Computed values

HSE06+D3 gives an atomically thin sheet of TeSe2 (R-3m, rhombohedral) (1-layer slab) a calculated bandgap of 0.87 eV.
DFT (PBEsol) predicts that CuAl6 (R-3) has a calculated bandgap of 0.00 eV.
HSE12 predicts that SiSSe (P21/c) has a calculated bandgap of 4.21 eV.
r²SCAN+rVV10 predicts that the (11-20) facet of RbCrSe2 (R-3m, rhombohedral) (3.8 Å thick) has a calculated bandgap of 0.00 eV.
r2SCAN meta-GGA predicts that a slab cut parallel to the (10-10) plane of MgAl2B6 (thickness ≈ 14 Å, indexed as {11-20} in the underlying hexagonal cell, In substituted for the outermost Al) has a calculated bandgap of 0.00 eV.
AM05 predicts that the (100) facet of Cr3Al4 (I4/mmm, tetragonal) (7.5 Å thick) (remark: doubtful) has a calculated bandgap of 0.00 eV.
HSE06 hybrid DFT predicts that the (110) facet of Sn5Te6 (C2/m, monoclinic) (6.2 Å thick) has a calculated bandgap of 0.00 eV.
HSE06 hybrid DFT predicts that the (001) facet of LaPt2Zn4 (P42/mnm, tetragonal) (10.5 Å thick) has a calculated bandgap of 0.00 eV.
HSE06 hybrid DFT gives the (100) facet of Mg2InBi (Pmmn, orthorhombic) (10.6 Å thick) a calculated bandgap of 0.00 eV.
r2SCAN meta-GGA predicts that the (10-10) facet of EuHgPb (P63mc, hexagonal) (12.9 Å thick) has a calculated bandgap of 0.00 eV.
HISS predicts that the (110) facet of Ca4Au5In (P4/mmm, tetragonal) (5.0 Å thick) has a calculated bandgap of 0.00 eV.
r²SCAN+D3(BJ) gives LaAu2GaSi (P4/nmm, tetragonal) a calculated bandgap of 0.00 eV.
HSE06 hybrid DFT gives Mg3BeC2 (Pn-3m, cubic) a calculated bandgap of 1.39 eV.
v2-sregTM gives Ru2CuAl3 (P4/nmm, tetragonal) a calculated bandgap of 0.00 eV.
DFT-LDA gives the (10-10) facet of Ti3MoAl2 (P-3m1, trigonal) (15.4 Å thick) a calculated bandgap of 0.00 eV.
HSE06 hybrid DFT predicts that Sc2PtRh7In6 (Pm, monoclinic) has a calculated bandgap of 0.00 eV.
HSE06 hybrid DFT predicts that Pd3NiCu2 (P4/mmm, tetragonal) has a calculated bandgap of 0.00 eV.
r²SCAN+rVV10 gives the (110) surface of Ti3CN2 (Cmcm) (8.0 Å film) a calculated bandgap of 0.00 eV.
r2SCAN meta-GGA predicts that In4HgTe3 (P2/c) has a calculated bandgap of 0.00 eV.
HSE12s predicts that Ca2SnO4 (Pbam) has a calculated bandgap of 4.79 eV. As measured, Ca2SnO4 (Pbam) has a band gap of 5.05 eV.
HSE06 hybrid DFT gives the (001) facet of Pd5Al2 (C2/c, monoclinic) (7.1 Å thick) a calculated bandgap of 0.00 eV.
HSE06 hybrid DFT predicts that the (100) facet of SrLaGaO4 (strontium lanthanum gallate) (I4mm, tetragonal) (7.7 Å thick) has a calculated bandgap of 4.07 eV.
DFT-LDA predicts that a (110) film of Co4Cu (about 12 Å thick ({210} on the underlying cubic axes), with Pt for the outermost Co) has a calculated bandgap of 0.00 eV.
r2SCAN meta-GGA gives the (001) facet of LuBiO4 (P2/c, monoclinic) (10.8 Å thick) a calculated bandgap of 1.27 eV.
HISS gives the (10-10) surface of Pb3Sn3S2Se4 (P-3m1) (3.6 Å film) a calculated bandgap of 1.40 eV.
B3LYP gives Ag4Si2SeSTe4 (Cm) a calculated bandgap of 1.59 eV.
HSE06 hybrid DFT gives the (11-20) facet of Y2NiZnO6 (R-3, rhombohedral) (8.1 Å thick) a calculated bandgap of 1.96 eV.
DFT (PBEsol) gives Ti2Te (I4/mmm, tetragonal) a calculated bandgap of 0.00 eV.
DFT (PBEsol) predicts that Gd2CoAl4Ge2 (I4/mmm) has a calculated bandgap of 0.00 eV.
HISS gives an atomically thin sheet of PtSn2Nb2S10 (Cm, monoclinic) (1-layer slab) a calculated bandgap of 0.41 eV.
HSE06 hybrid DFT predicts that the (010) facet of Co5NiGa6 (Cmmm, orthorhombic) (12.0 Å thick) has a calculated bandgap of 0.00 eV.
DFT-LDA predicts that Cd4HgS4Te (Imm2) has a calculated bandgap of 0.19 eV.